CAM-B3LYP predicts that ordered NaSbSe$_{1.5}$S$_{0.5}$ (Pm, monoclinic) (remark: doubtful: it includes the strain energy of another functional's geometry) has a ΔH$_{mix}$ relative to NaSbSe$_{2}$ (R$\bar{3}$m) and NaSbS$_{2}$ (R$\bar{3}$m) of -7.403 meV atom⁻¹.
DFT (r2SCAN) predicts that NaSSbSe (P2/m, monoclinic) (remark: doubtful: the cell and its end members may not have kept one structure) has a ΔH$_{mix}$ relative to NaSbSe$_{2}$ (R$\bar{3}$m) and NaSbS$_{2}$ (R$\bar{3}$m) of 11.62 meV atom⁻¹.